Simulation summary

r2SCAN+D3(BJ) run on Hf2TiSe4S2 in P-1 finished: S–neighbour distance averaged over the 3 closest atoms = 2.500 Å
r2SCAN run on Pb4S3O5 in No. 1 finished: S–neighbour distance averaged over the 3 closest atoms = 2.677 Å